Computed values

Compound; Space group; Case; Theory; Remark; Result
ordered Ga₀.₅In₀.₅Bi; R3m; -; vdW-DF3-opt2; -; density of states within about 0.2 eV of the Fermi level 0.145 states/eV per atom
ScGaAl₂N₄; P3m1; -; MACE-MPA-0 (machine-learned potential); without LO-TO splitting; highest zone-center phonon frequency 765 cm⁻¹
ordered Sn₀.₉Si₀.₁; R3m; +3% biaxial strain parallel to (0001), zero out-of-plane strain; HSE06 hybrid DFT; -; theoretical band gap 0.0 eV
Sn₂Si₇C; R3m; under biaxial strain of +1.5% in the (0001) plane; DFT (PBEsol); -; "density of states within about 0.2 eV of the Fermi level 0.112 states/eV per atom; energy relative to the unstrained cell 4.894 meV/atom; mean in-plane stress, positive in tension 2.520 GPa"
BaNiO₃ (barium nickel trioxide); P6₃mc; uniaxially strained by -3% along [112̄0]; optB88-vdW; doubtful; theoretical smallest direct gap 1.075 eV
β-barium fluorozirconate; -; -; SCAN+rVV10; -; theoretical band gap 7.0 eV
Fe₂CoPd; Cmmm; -; PBEsol+DMFT; -; "largest lasting moment of a d shell in the paramagnet 2.323 μB; largest instantaneous moment of a d shell 2.645 μB"
CO2; P42/mnm; -; r²SCAN+D3(BJ); -; theoretical smallest direct gap 7.740 eV
Hf₃Cu₂; I4/mmm; at 4 GPa; DFT (PBEsol); -; volume 17 Å³ per atom
ordered AlP₀.₂As₀.₈; Imm2; -; GFN1-xTB (tight binding); without LO-TO splitting; highest zone-center phonon frequency 414 cm⁻¹
Y₃In₂Al; P4/mmm; -; AM05; -; volume 25 Å³ per atom
Ga2AlPSb2; P3m1; -; DFT (PBEsol); -; elastic Debye temperature 294.3 K
Ca₄SnTe₅; I4/mmm; -; r2SCAN meta-GGA; -; lowest optical phonon at the zone centre (negative if imaginary) -31.27 cm⁻¹
MgIr₃; Imm2; under biaxial strain of -1.5% in the (001) plane; r2SCAN meta-GGA; -; "density of states within about 0.2 eV of the Fermi level 0.433 states/eV per atom; mean Fermi velocity 6.002 10⁵ m/s; energy relative to the unstrained cell 10.56 meV/atom; mean in-plane stress, positive in tension -8.120 GPa"
InGaSTe; P3m1; -; PBEsol+D3(BJ); -; theoretical band gap 0.2 eV
Ca₃AuSn₂; P4/mmm; -; SevenNet-l3i5 (machine-learned potential); -; lowest optical phonon at the zone centre (negative if imaginary) 40.42 cm⁻¹